DFT results

| Compound | Space group | Functional | Result |
|---|---|---|---|
| BPN3H9 | P2_1/c | r2SCAN+rVV10 shifted to the HSE06 gap | n(589 nm) at 25° from the a axis 1.61; real part of the refractive index for E ∥ b at 589 nm 1.64; n at 589 nm along the indicatrix axis 35° from the crystallographic c axis 1.66 |
| Sr3Ga4Ge4 | C2/m | DFT-r2SCAN | mean Bader charge on strontium atoms 1.36 e; mean Bader charge on gallium atoms -0.20 e; mean Bader charge on germanium atoms -0.83 e |
| MgAu7 | I4/mmm | DFT-r2SCAN | G-modulus 29.0 GPa; Young's modulus of elasticity 81.3 GPa; ν 0.40; crystallographic density D_x 16.7 g/cm3; bulk modulus (K) 141 GPa; A_U 0.44 |
| C18H26K2N2O4S4 | P-1 | r2SCAN with spin–orbit coupling | spin splitting ΔE_VB 0.00 meV; coefficient α of the SOC-induced valence-band spin splitting 0.00 eV Å; conduction-band spin splitting Δ_c 0.00 meV; SOC-induced spin-splitting parameter α (conduction band) 0.00 eV Å |
| Hf2ZrNi2Pt2As4 | Pm | DFT-r2SCAN | 11 component of the elastic stiffness tensor in Voigt notation 208 GPa; 12 component of the elastic stiffness tensor in Voigt notation 98.7 GPa; 13 component of the elastic stiffness tensor in Voigt notation 101 GPa; 22 component of the elastic stiffness tensor in Voigt notation 214 GPa; 23 component of the elastic stiffness tensor in Voigt notation 108 GPa; 33 component of the elastic stiffness tensor in Voigt notation 243 GPa |
| ZrNiZn | P-62m | DFT-r2SCAN | density of states at the Fermi energy 0.65 per eV per atom |
| VSi2O6 | Pbca | r2SCAN+U | spin splitting between the valence band edges 1.33 eV; opposite-spin conduction band edge above the CBM 0.82 eV |
| RbCoZrS3 | P2_1/m | DFT-r2SCAN | cell volume per atom 23.5 Å^3/atom |